Q: What does HSE06+D3(BJ) give for an isolated sheet of monoclinic TaPt2S2Se4 (No. 8) (2 layers thick) (remark: doubtful)?
A: The vacuum work function is 4.81 eV.

Q: What does BLYP give for a (1 0 0)-oriented orthorhombic Ta3W2Mo3 surface (No. 71) (film 6.4 angstroms in thickness) (remark: doubtful: the cells may differ in a second way, such as a distortion that only some of them made, so their differences needn't come from the stated change)?
A: The vacuum work function is 3.02 eV.

Q: What does r2SCAN give for a neutral vacancy on the In sublattice in trigonal Ag4CuIn (No. 156) (relative to the pure elements, supercell of 24 atoms) (remark: doubtful)?
A: The energy of formation is -0.52 eV.

Q: What does SOGGA give for a (1 1 0)-oriented tetragonal Ti2TaSb surface (No. 123) (film 7.3 angstroms in thickness)?
A: The vacuum work function is 4.24 eV.